DFT results

D019 WCo3 (space group P63/mmc)
functional: DFT-r2SCAN
interband ε2 (3 eV): 32
interband ε2 (5 eV): 10